[DFT-PBEsol] YNbO4 (yttrium orthoniobate) in P2/c: electron effective mass = 1.80 electron masses
[PBEsol+D3(BJ)] Ca3As2O8 in R-3m: volume = 12.2 Å³ per atom
[DFT-PBE] Ni3Ga2Sb2 in C2/m, (001) slab, 10.3 Å thick: surface energy = 0.57 J/m²
[HSE06@PBE] orthorhombic tridymite (silicon(IV) oxide) in C2221: computed band gap = 7.43 eV; vs observed: SiO2 (amorphous): band gap 8.8 eV (photoconductivity threshold taken as the gap)
[DFT-HSE06] Ge2SeTe in Cm, (010) surface, 6.1 Å film: electron affinity = 4.16 eV
[SevenNet-0 (machine-learned potential)] Na4LiF5 in R-3m, neutral Na vacancy (site 1 of 2), 30-atom cell, from the pure elements: formation energy = 5.25 eV
[DFT-PBEsol] Hf3WAl2C2 in P3m1: lattice constant a = 3.174 Å, lattice constant c = 14.03 Å
[DFT (LDA)] ZrTiSi4 in Amm2, (010) surface, 7.2 Å film (remark: doubtful: it includes the strain energy of another functional's geometry): surface energy = 2.28 J/m²
[DFT (LDA)] Ge2SiN4 in Pm, neutral Ge vacancy (V(Ge)) (site 1 of 4), 42-atom cell, chemical potentials of the pure elements (remark: doubtful: it includes the strain energy of another functional's geometry): formation energy = 9.96 eV
[DFT-PBE] Si3GeSn2 in P3m1, neutral Si self-interstitial (Si(i)), calculated in a cell of 24 atoms: largest shift of a host atom = 1.361 Å
[DFT-PBE] orthorhombic platinum monosilicide, (001) slab, 12.0 Å thick: surface energy = 1.43 J/m²
[DFT (LDA)] CsKHI in P4mm, Te-for-I substitution (Te(I)), 1 out of 8: net spin moment of the cell = 1 μB, largest spin moment on one atom = 0.140 μB